According to DFT (PBEsol), ordered Sc0.5Al0.25Ga0.25N (space group P3m1) (-1.2% uniaxial strain along [1-100]) has an average strain perpendicular to the loading direction of 0.444 %.
According to DFT (PBEsol), Pb2TiNbO6 (space group P4/mmm) (-1.5% uniaxial strain along [110]) has an average strain perpendicular to the loading direction of 0.549 %.
At the DFT (PBEsol) level, chalcopyrite MgSiN2 (space group I-42d) (-1% uniaxial strain along [001]) shows an average strain perpendicular to the loading direction of 0.383 %.